We ran rev-vdW-DF2 on the band of the bend of CH bonded to two C and Ru (mixed with the C-C stretch of CH bonded to two C and Ru; the 4th highest in wavenumber of 6 such; 2 modes per cell) at the reacting site after the step O-H* + RuCpEt(CO)2 → O-Ru(C5H5)(CO)2* + C2H6 on α-cristobalite SiO2(101) with 4.9 single silanols per nm² (1.6 nm² cell) (remark: not checked against measurements; the product may have lower forms) and found that its IR band intensity per simulation cell (electric field along the surface normal) is 12 km/mol.